DFT results

* WC2 in R-3m, No. 166: vdW-DF3-opt1 (remark: doubtful: it includes the strain energy of another functional's geometry) energy of formation 0.98 eV/atom